{"formula": "Sr2Te5Cl2", "sg": "Cmcm", "case": "wavelength: 633, thickness: 10", "xc": "r²SCAN", "variation of reflectance R with polarisation at 633 nm [points]": 78}
{"formula": "Sn2Cu4Sr", "sg": "I4/mcm", "xc": "r2SCAN, Reuss's bound at 300 K", "r2SCAN-calculated K_Reuss at 300 K [GPa]": 77.1}
{"formula": "SnPb3", "sg": "P6_3/m", "xc": "r2SCAN+rVV10", "ρ [g/cm3]": 10.40, "formation energy with respect to competing phases [meV per atom]": 60, "E_coh [eV/atom]": 3.13, "density of states at the Fermi energy [per eV per atom]": 0.51}
{"formula": "Fe12Tb5Sb7", "sg": "P4/mmm", "xc": "r²SCAN", "V/N [Å³/atom]": 20.5}